DFT results

Formula & Space group & System & Functional & Volume [Å³/atom] \\
\hline
ordered GeS0.8Se1.2 & P-3m1, trigonal & +2.4% biaxial strain in the (0001) plane & vdW-DF-C09 & 21.2 \\